Computed values

According to HSE06, orthorhombic RhAlBeO₄ (Pnma) has a formation energy per atom of -2.3 eV/atom.
At the PBEsol level, Nb3PtC2 (P63/mmc) shows a formation energy per atom of -0.6 eV/atom.